Computed values

FeCu2GeS4 (space group I-4, tetragonal) was studied in r²SCAN, where its enthalpy of formation equals -0.5 eV/atom.
Within r²SCAN+rVV10, C9H12Cl2CuN4 (space group P-1, triclinic) is found to have an enthalpy of formation of -0.1 eV/atom.
Within r²SCAN, Ag3InI6O18 (space group P-1, triclinic) is found to have an enthalpy of formation of -0.4 eV/atom.
Ga12NiLa2 (space group P4/nbm, tetragonal) was studied in r²SCAN, where its enthalpy of formation equals -0.5 eV/atom.